Computed values

formula; space group; theory; remark; result
hexagonal NiB2O4; P6_122, No. 178; r2SCAN+U; the magnetic order is undecided; magnetic moment 0.29 μB per atom
monoclinic NbI3; C2/m, No. 12; r2SCAN+rVV10; -; calculated VBM–CBM gap 0.19 eV
monoclinic Ra2NdFeO5; P2_1/c, No. 14; r2SCAN+U; -; E_f -2.78 eV atom⁻¹
tetragonal Rb2MnBrCl4; P4/mmm, No. 123; r2SCAN+U+rVV10; -; volume 31.4 Å³ per atom
rhombohedral CsK2Ag3P2; R-3m, No. 166; DD-RSH-CAM with spin-orbit coupling; -; calculated lowest direct band-to-band transition energy minus band gap in DD-RSH-CAM 0.00 eV
trigonal Y2GeIBr; P3m1, No. 156; GGA-PBE; -; magnetic moment 0.00 μB per atom
tetragonal Li4VO4F; I-4, No. 82; r²SCAN; -; magnetic moment 0.00 μB per atom
rhombohedral CsHg2I5; R3, No. 146; r2SCAN+rVV10; -; "mass density 5.60 g/cm³; cohesive energy Ec 1.90 eV atom⁻¹"